Calculated properties

According to hybrid DFT (HSE06), C at a substitutional site paired with Zn at a substitutional site (CSi–ZnSi) in elemental silicon (charge 0, spin 1, about C3v symmetry, nucleus: Si with 3 Si at 2.35 Å and 1 Zn at 2.55 Å, with the most spin, mean of 3 alike) (remark: the isotropic part lacks core polarization) has a principal ²⁹Si hyperfine value (smallest in size) of -42.1 MHz, a principal ²⁹Si hyperfine value (middle in size) of -42.3 MHz and a principal ²⁹Si hyperfine value (largest in size) of -92.8 MHz.